Compound  Space group  System  Method  Remark  Result
methylated a-SiO2 representing SiOCH, with surface densities of 2.8 nm⁻² for Si-CH3 and 1.4 nm⁻² for OH  -  bis(ethylcyclopentadienyl)ruthenium adsorbed on a full inhibitor layer of acetic acid (bound by AcOH + OH* → C2H3O2* + H2O; 0.7 per nm²), 1.45 nm² periodic slab, gas held at 10 Pa  transition-state theory on rev-vdW-DF2//r2SCAN+rVV10  not checked against measurements; one patch of a glass that a learned potential made; the slab may have a lower form; with estimated vibrations  log10 of the equilibrium fractional coverage of the molecular (non-dissociated) precursor state at 250 °C, ignoring its reactions -9.2
neon–aluminum neutral-atom pair in isolation  -  classical trajectories on the repulsive branch of the lowest potential curve found, Ne impinging on stationary Al, laboratory impact energy  scalar-relativistic r2SCAN  not checked against measurements  cross-section for nuclear stopping at an energy of 175 eV 191 eV Å²; cross-section for nuclear stopping at an energy of 524 eV 316 eV Å²; cross-section for nuclear stopping at an energy of 1748 eV 421 eV Å²; cross-section for nuclear stopping at an energy of 5244 eV 504 eV Å²
(2×1)-reconstructed Si(100) surface with one Si–OH and one Si–H per dimer, all Si–OH on the same side of the row  -  Cl atom (bonded to Mo; one of 2 alike) of intact adsorbed MoO2Cl2, coverage 0.85 × 10¹⁴ cm⁻²  PBEsol ΔSCF on r2SCAN+rVV10 geometries  not checked against measurements; at best metastable, as a reacted form is lower; less sure, as electrons probably drifted into a level that the hole pulls down  Cl 2p3/2 core-level shift (CLS) from the line of Cl bound to Mo in gas-phase MoO2Cl2 -2.90 eV
aqueous conversion of [Hg(C2H7NO)(H2O)3]²⁺ (roughly trigonal bipyramidal, singlet, ligand bound by 1 alcohol OH and 1 amine N, protonated at coordinated alcohol O) to [Hg(C2H7NO)(H2O)4]²⁺ (square pyramidal, singlet, ligand bound by 1 amine N, protonated at alcohol O)  -  balanced by liquid water; ligand, in any protonation state: ethanolamine  ωB97M-V/SMD//B3LYP-D4 with no outer waters  not checked against measurements  ΔG⦵ at 25 °C 11.9 kJ mol⁻¹
vitreous InGaZnO4  -  reaction In-O + H2O → In-OH + H-O of one molecule with one In-O bond, at one 2.13 Å bond picked for a low transition state, with the attacked In bonded to 5 O, and the leaving O to 1 Ga and 2 In at angles of 94° and 120° to the bond, with the molecule beside it, before it reacts  r2SCAN+rVV10  a learned potential made the glass; other bonds change too  d(In–O) between the attacked and leaving atoms 2.18 Å; In(attacked)–O(molecule) distance 3.46 Å; separation between the incoming molecule's O and the transferred H 1.00 Å; separation between the departing oxygen and the hydrogen being transferred 3.14 Å
O vacancy in the vicinity of the a-InGaZn4O7/a-HfO2 interface  -  2.7 Å into the amorphous InGaZn4O7 from interface 1, total charge 0, reaction: the O vacancy + H2 → 2 H on its cations  r2SCAN + harmonic transition-state theory  one path at one site in one model; may include a change elsewhere in the stack; a lower spin state wasn't relaxed; only H's modes are counted; no tunnelling; not checked against measurements  reverse H/D kinetic isotope effect at 125 °C 4.0; reverse H/D kinetic isotope effect at 400 °C 2.2
tetragonal lead titanate  P4mm, #99  molybdenum replacing titanium  r2SCAN with HSE06 band edges  less sure for a partly filled d or f shell; the host's gap is unsure  (2+/1+) charge transition level above the VBM 1.71 eV; (2+/1+) charge transition level below the CBM 1.35 eV; (1+/0) charge transition level above the VBM 2.39 eV; (1+/0) charge transition level below the CBM 0.67 eV
bare Mo(110) surface  -  tricarbonyl(cycloheptatriene)molybdenum adsorbed on a full inhibitor layer of butylphosphonic acid (bound by BuPO3H2 → PC4H10O3* + ½ H2; 5.9 per nm²), 1.54 nm² periodic slab, gas held at 10 Pa  transition-state theory on rev-vdW-DF2//r2SCAN+rVV10  not checked against measurements; with estimated vibrations  log10 of the equilibrium fractional coverage of the molecular (non-dissociated) precursor state at 250 °C, ignoring its reactions -10.8
a-InGaZnO (In:Ga:Zn = 5:1:6)  -  O atom (neighbours Ga at 1.85 Å (which has 4 O), Zn at 2.03 Å (4 O), In at 2.13 Å (5 O); 3.26 Å from the defect) at an O vacancy (charge +2; the missing O was bonded to 3 In; nearest metals In at 2.3 Å, In at 2.5 Å, In at 3.0 Å, In at 3.2 Å and In at 3.3 Å)  LAK with a full core hole on r2SCAN geometries  such values missed their lab check; a learned potential made the glass; includes a lasting rearrangement of the glass  O K-edge NEXAFS onset shift referenced to the same atom without the defect -0.59 eV; defect-induced shift of the same atom's O K-edge absorption centroid 0.19 eV
a free-standing (-201) film of 6 cation layers cut from β (C2/m) Ga2O3  -  indexed on a 12.2 × 3.0 × 5.8 Å cell, 2×1 cell, with 1 NH3 taken up on each face per 45 Å² cell  r2SCAN+rVV10  not checked against measurements; sensitive to the arrangement of H  mean cation q_Bader (cation layer 1 from the higher-E_vac face) 1.92 e; mean cation q_Bader (cation layer 2 from the higher-E_vac face) 1.94 e; mean cation q_Bader (cation layer 3 from the higher-E_vac face) 1.95 e; mean cation q_Bader (cation layer 4 from the higher-E_vac face) 1.95 e; mean cation q_Bader (cation layer 5 from the higher-E_vac face) 1.94 e; mean cation q_Bader (cation layer 6 from the higher-E_vac face) 1.92 e
krypton–platinum neutral-atom pair in isolation  -  lowest state found, referenced to the free atoms  scalar-relativistic PBE0  not checked against measurements  interatomic potential energy U(r) at r = 0.8 Å 606.5 eV; interatomic potential energy U(r) at r = 0.9 Å 372.0 eV; interatomic potential energy U(r) at r = 1 Å 229.8 eV
Mo-doped SnO2 (P42/mnm, 3.12% of Sn sites substituted, 8.6×10²⁰ cm⁻³)  -  periodic neutral impurities, r2SCAN lattice of the undoped host, spin-orbit coupling neglected  TASK on r2SCAN geometries  not checked against measurements  magnetic moment per dopant atom 2 Bohr magnetons; magnetisation projected onto the Mo atom 1.80 Bohr magnetons; local magnetic moment on the neighbors of Mo -0.12 Bohr magnetons
H-covered AlN(0001)-2×2 with N adatoms  -  reaction H* + H* → H2(g) (recombinative desorption) at an adatom and the nearest rest atom (N-H and Al-H), 1.00 nm² cell  transition-state theory on RPBE//r2SCAN+rVV10  r2SCAN+rVV10 missed its lab check on barriers  barrier-crossing rate constant at 1100 °C expressed as log10(k/s⁻¹) 3.4; barrier-crossing rate constant at 1350 °C expressed as log10(k/s⁻¹) 4.9; barrier-crossing rate constant at 1600 °C expressed as log10(k/s⁻¹) 6.1
zinc oxide  -  phosphorus replacing oxygen, charge state 0, 1 unpaired electron, defect density 1e20 cm⁻³, isotropic average  PBEsol (partly with r2SCAN force constants) + T-matrix and Boltzmann transport  the same calculation in r2SCAN missed its lab check; leaves out scattering by the defect's spin or reorientation; the change in the bonds probably reaches beyond the atoms calculated; sensitive to a small gap between the defect's levels  200 K lattice thermal conductivity 39.8 W m-1 K-1; 400 K lattice thermal conductivity 21.5 W m-1 K-1; 600 K lattice thermal conductivity 14.4 W m-1 K-1
TiSi2  Cmcm  H trapped at a vacancy of Ti  r2SCAN meta-GGA  not checked against measurements  common logarithm of the vacancy content per matrix atom that puts half of the H in H–vacancy complexes at 100 °C -5.1; common logarithm of the vacancy content per matrix atom that puts half of the H in H–vacancy complexes at 400 °C -2.8; common logarithm of the vacancy content per matrix atom that puts half of the H in H–vacancy complexes at 800 °C -1.8
the reaction SiN(CH3)2* → N(CH3)2* + Si* on Si-terminated MnP-type RhSi(011) (axes b < a < c)  -  -  rev-vdW-DF2  this method missed its lab check  activation energy from the adsorbed reactant 0.11 eV